DFT results

According to MACE-MPA-0 (machine-learned potential), SBN50 (P2/m, No. 10) (remark: doubtful: the cell and its end members may not have kept one structure) has a ΔH_mix relative to BaNb2O6 (Pbam) and SrNb2O6 (Pbam) of 3.758 meV atom⁻¹.